Calculated properties

Crystal & System & Theory & Remark & log10 of the Ru(0001)/SiO2 uptake rate ratio at 250 °C & log10 of the Ru(0001)/SiO2 uptake rate ratio at 350 °C \\
\hline
bare Ru(0001) surface relative to amorphous SiO2 with 4.1 OH nm⁻² & initial uptake of (2,4-dimethylpentadienyl)(ethylcyclopentadienyl)ruthenium after the inhibitor butanal (100 Pa; a layer with a one-molecule gap in each cell wherever it stays), P_prec = 10 Pa & transition-state theory on rev-vdW-DF2//r2SCAN+rVV10 (no better than guessing on published processes) & this method missed its lab check on sticking probabilities; first steps on ideal surfaces, not a film's selectivity; one patch of a glass that a learned potential made; the slab has a lower form; this approach missed its lab check on selectivity; uptake on Ru(0001) may be too high; uptake on SiO2 is rough & 4.0 & 2.4 \\